Computed values

DD-PBE0 on HSE06 geometries gives a fluorine–scandium defect pair (FO–ScHf) in hafnia (space group Pca2_1) (charge -1, spin 1/2, on the O site with 3 Hf at a mean 2.10 Å, about C1 symmetry, nucleus: Hf with 6 O at 2.06 to 2.34 Å and 1 F at 2.32 Å, with the most spin) (remark: hardly checked against measurements for such a metal; this charge is never the stable one; the electron may be partly the host's own; the orbital term is left out, and may be large; the isotropic part lacks core polarization) a Hf-177 isotropic HFCC of 5.22 MHz and a dipolar ¹⁷⁷Hf hyperfine coupling constant T (A∥ = a_iso + 2T) of 6.19 MHz.

DD-PBE0 on HSE06 geometries predicts that a strontium–hydrogen defect pair (Sr(Hf)–H(i)) in ordered Hf0.5Zr0.5O2 (space group Pc) (polar orthorhombic phase, Hf and Zr in alternate (001) planes, charge 0, spin 1/2, about C1 symmetry, nucleus: Hf with 7 O at 2.03 to 2.25 Å, 2.09 Å from the atom with the most spin) (remark: this charge is never the stable one; the isotropic part lacks core polarization) has a Hf-177 isotropic HFCC of -24.3 MHz and a dipolar ¹⁷⁷Hf hyperfine coupling constant T (A∥ = a_iso + 2T) of -0.83 MHz.